When vacancy-ordered double perovskite cesium hexachlorotellurate is calculated with HSE06 hybrid DFT, the bulk modulus B is 9 GPa.
We ran PET-MAD-S 1.6 (machine-learned potential) on Cd5HgSSe5 [R3, rhombohedral] and found that its bulk modulus B is 49 GPa.
We ran PET-OMat-S (machine-learned potential) on SbCuTe2 [P21/m] and found that its bulk modulus B is 25 GPa.
When In3AlNSb3 [P3m1, trigonal] is calculated with MACE-MPA-0 (machine-learned potential), the bulk modulus B is 47 GPa.
When Zr4HgC2Bi [P-6m2] is calculated with MACE-MPA-0 (machine-learned potential), the bulk modulus B is 124 GPa.
When SnGeTe3 [P-31m, trigonal] is calculated with rev-vdW-DF2, the bulk modulus B is 30 GPa.
When NbAg2 [Immm] (on the lattice of NbPd2) is calculated with DFT (PBEsol), the bulk modulus B is 241 GPa.
When Sc5AsTe4 [Immm, orthorhombic] is calculated with DFT (PBEsol), the bulk modulus B is 73 GPa.